VASP (PBEsol) gives ZnTe doped to 10^17.65 cm⁻³ with phosphorus and grown at 450 °C with the anion chemical potential a fraction 0.31 of the way from the anion-poor to the anion-rich limit (remark: an upper limit) a log10 of the compensating charge concentration in cm⁻³ of 12. VASP (PBEsol with hybrid band edges) gives sodium-doped SnSe containing 35 mol% SnS, with a dopant concentration of 10^17 cm⁻³, grown at 360 °C and anion share 1 (remark: an upper limit) a log10 of the compensating charge concentration in cm⁻³ of 12.